At the r2SCAN ΔSCF on r2SCAN+rVV10 geometries level, a Mo atom (bonded to 6 C) of intact adsorbed Mo(CO)6 on p(2×2) asymmetric-dimer reconstruction of clean Si(100) (coverage 0.85 per nm²) (remark: not checked against measurements; at best metastable, as a reacted form is lower; less sure for a transition metal in a compound) shows a core-level Mo 3d5/2 binding-energy shift (relative to Mo bonded to 6 C in gaseous hexacarbonylmolybdenum) of -1.35 eV, an initial-state part of the Mo 3d5/2 shift (relative to Mo bonded to 6 C in gaseous hexacarbonylmolybdenum) of 0.26 eV and a final-state (screening) part of the Mo 3d5/2 shift (relative to Mo bonded to 6 C in gaseous hexacarbonylmolybdenum) of -1.61 eV.

According to ωB97M-V//ωB97X-D3(BJ), the gas-phase dissociative ionization e⁻ + SeH(SMe) → SeH + SMe⁺ + 2 e⁻ (remark: not checked against measurements) has a thermochemical threshold energy at 0 K of 11.49 eV.